DFT results

formula, space group, system, functional, calculated smallest direct gap [eV], experimental value
WMoSe4, -, "sheet, +3.6% uniaxial strain in its plane, at right angles to a shortest lattice vector", HSE06, 1.911, -
ZnS, P3m1, -3.6% uniaxial strain along [0001], PBE, 2.148, "unstrained ZnS (cubic, F-43m): band gap 3.68 eV (298 K)"
trigonal Sc2InN3, "P-3m1, no. 164", at 3 GPa, PBEsol, 2.059, -
1T-stannic sulfide, -, +1.6% biaxial strain in the (0001) plane, PBE0, 2.733, "unstrained SnS2 (CdI2 type (C6), P-3m1): smallest direct gap 2.88 eV (direct transition, optical absorption)"